Crystal	Space group	Functional	Reflectivity (450 nm) [%]	Reflectivity (550 nm) [%]	Reflectivity (633 nm) [%]	Reflectivity (650 nm) [%]
orthorhombic PtPd4Ti	Cmmm, no. 65	r²SCAN	67	65	67	67
orthorhombic Ga6Cu6Sr	Immm, no. 71	r²SCAN	65	67	67	67